Simulation summary

- a-In–Ga–Zn–O with cation ratio In:Ga:Zn = 1:3:2, O atom (bonded to 2 Ga and 1 Zn at 1.83 to 2.02 Å) (the higher in coupling of 2 such), defect-free, quenched sample 5: LAK on r²SCAN geometries (remark: such values missed their lab check; a learned potential made the glass) quadrupole coupling C_Q of ¹⁷O 5.67 MHz
- a-In-Ga-O (cation ratio In:Ga = 1:2), O atom (bonded to 2 In and 1 Ga at 1.80 to 2.09 Å), defect-free, quenched sample 2: HSE06 on r²SCAN geometries (remark: such values missed their lab check; a learned potential made the glass; the sign means little, as η is near 1) quadrupole coupling C_Q of ¹⁷O -4.69 MHz
- a-In–Ga–Zn–O with cation ratio In:Ga:Zn = 1:4:1, O atom (bonded to 3 Ga at 1.89 to 1.97 Å), defect-free, quenched sample 2: HSE06 on r²SCAN geometries (remark: such values missed their lab check; a learned potential made the glass) quadrupole coupling C_Q of ¹⁷O 3.55 MHz
- amorphous InGaZnO4 (cooled at 3 K/ps), O atom (bonded to 1 Ga and 3 Zn; 3.89 Å from the defect) at an O vacancy (charge +2; the missing O was bonded to 2 In and 1 Zn; nearest metals In at 2.2 Å, Zn at 2.5 Å, Ga at 2.9 Å, In at 3.4 Å and Zn at 3.5 Å): LAK on r²SCAN geometries (remark: such values missed their lab check; a learned potential made the glass) quadrupole coupling C_Q of ¹⁷O -3.14 MHz
- amorphous In-Ga-Zn oxide (In:Ga:Zn = 2:1:1), O atom (bonded to 3 In; 2.70 Å from the defect) at interstitial H (charge -1; as H on metal; nearest metals In at 1.7 Å, In at 2.1 Å, Zn at 2.5 Å, In at 3.2 Å and In at 3.4 Å): HSE06 on r²SCAN geometries (remark: such values missed their lab check; a learned potential made the glass; usually not the lowest form at this charge; includes a lasting rearrangement of the glass) quadrupole coupling C_Q of ¹⁷O 4.96 MHz
- a-In-Ga-O (cation ratio In:Ga = 1:1), O atom (bonded to 1 In and 2 Ga; 2.68 Å from the defect) at interstitial H (charge -1; as a hydroxyl; nearest metals Ga at 2.4 Å, In at 2.6 Å, Ga at 2.9 Å, Ga at 3.0 Å and Ga at 3.1 Å): HSE06 on r²SCAN geometries (remark: such values missed their lab check; a learned potential made the glass; metals trap two of the electrons, and in HSE06 such forms are almost never as stable as charge +1; includes a lasting rearrangement of the glass) quadrupole coupling C_Q of ¹⁷O 5.68 MHz
- a-In-Zn-O (cation ratio In:Zn = 2:1), O atom (bonded to 4 In; 3.04 Å from the defect) (the lower in coupling of 2 such) at an O vacancy holding two H (charge +2; as one H on metal and a hydroxyl; the missing O was bonded to 4 In; nearest metals In at 2.1 Å, In at 2.2 Å, In at 2.7 Å, In at 3.1 Å and In at 3.5 Å): HSE06 on r²SCAN geometries (remark: such values missed their lab check; a learned potential made the glass) quadrupole coupling C_Q of ¹⁷O -2.49 MHz
- amorphous In-Ga oxide (In:Ga = 3:1), O atom (bonded to 3 In; 1.78 Å from the defect) at interstitial H (charge +1; as a hydroxyl; nearest metals In at 2.5 Å, In at 2.6 Å, In at 2.8 Å, In at 2.9 Å and In at 2.9 Å): HSE06 on r²SCAN geometries (remark: such values missed their lab check; a learned potential made the glass) quadrupole coupling C_Q of ¹⁷O 3.62 MHz
- amorphous In-Zn oxide (In:Zn = 1:2), O atom (bonded to 1 In and 4 Zn; to 2 In and 3 Zn without the defect; 2.77 Å from the defect) at interstitial H (charge -1; as H on metal; nearest metals In at 1.9 Å, In at 1.9 Å, In at 3.1 Å, Zn at 3.1 Å and Zn at 3.2 Å): DFT (r2SCAN) (remark: such values missed their lab check; a learned potential made the glass; usually not the lowest form at this charge) quadrupole coupling C_Q of ¹⁷O 3.10 MHz, field-gradient asymmetry η 0.77
- a-In–Ga–Zn–O with cation ratio In:Ga:Zn = 3:1:1, O atom (bonded to 2 In and 1 Ga at 1.90 to 2.10 Å), defect-free, quenched sample 4: DFT (r2SCAN) (remark: such values missed their lab check; a learned potential made the glass) quadrupole coupling C_Q of ¹⁷O 4.38 MHz, field-gradient asymmetry η 0.46
- a-In–Ga–Zn–O with cation ratio In:Ga:Zn = 1:1:4, O atom (bonded to 1 In and 2 Zn at 1.84 to 2.05 Å), defect-free, quenched sample 3: DFT (r2SCAN) (remark: such values missed their lab check; a learned potential made the glass; the sign means little, as η is near 1) quadrupole coupling C_Q of ¹⁷O 3.56 MHz, field-gradient asymmetry η 0.97
- In₂O₃ in the amorphous phase, O atom (neighbours In at 2.07 Å (which has 5 O), In at 2.08 Å (6 O), In at 2.10 Å (5 O); 2.94 Å from the defect) at an O vacancy (charge +2; the missing O was bonded to 3 In; nearest metals In at 2.4 Å, In at 2.6 Å, In at 2.8 Å, In at 3.8 Å and In at 3.9 Å): HSE06 on r²SCAN geometries (remark: such values missed their lab check; a learned potential made the glass) quadrupole coupling C_Q of ¹⁷O 6.23 MHz, field-gradient asymmetry η 0.46
- a-In–Ga–Zn–O with cation ratio In:Ga:Zn = 1:1:2, O atom (bonded to 1 In and 2 Ga at 1.82 to 2.15 Å), defect-free, quenched sample 6: DFT (r2SCAN) (remark: such values missed their lab check; a learned potential made the glass) quadrupole coupling C_Q of ¹⁷O 4.07 MHz, field-gradient asymmetry η 0.27
- amorphous In-Ga-Zn oxide (In:Ga:Zn = 2:3:1), O atom (bonded to 3 In and 1 Ga; 2.79 Å from the defect) at an O vacancy holding one H (charge -1; as H on metal; the missing O was bonded to 2 In, 1 Ga and 1 Zn; nearest metals In at 1.5 Å, In at 1.8 Å, In at 2.6 Å, In at 2.8 Å and Ga at 3.4 Å): LAK on r²SCAN geometries (remark: such values missed their lab check; a learned potential made the glass; metals trap two of the electrons, and in HSE06 such forms are almost never as stable as charge +1) quadrupole coupling C_Q of ¹⁷O -3.41 MHz
- amorphous In-Ga-Zn oxide (In:Ga:Zn = 3:1:2), O atom (bonded to 2 In and 2 Zn at 2.05 to 2.18 Å), defect-free, quenched sample 4: HSE06 on r²SCAN geometries (remark: such values missed their lab check; a learned potential made the glass) quadrupole coupling C_Q of ¹⁷O -1.64 MHz
- amorphous In-Zn oxide (In:Zn = 1:1), O atom (bonded to 4 In; 3.12 Å from the defect) at an O vacancy holding two H (charge +2; as one H on metal and a hydroxyl; the missing O was bonded to 4 In; nearest metals In at 2.0 Å, In at 2.1 Å, In at 2.4 Å, In at 2.6 Å and In at 3.5 Å): HSE06 on r²SCAN geometries (remark: such values missed their lab check; a learned potential made the glass) quadrupole coupling C_Q of ¹⁷O 1.46 MHz